| formula | case | theory | shortest Si_ads–Ta_surf bond distance [Å] |
|---|---|---|---|
| SiH2I2 on the bare tantalum (110) surface | coverage 0.81 per nm², reacted: split into SiH (on Ta), H (on Ta) and 2 × I (on Ta), 1 Si-H and 2 I-Si bonds opened | rev-vdW-DF2 | 2.52 |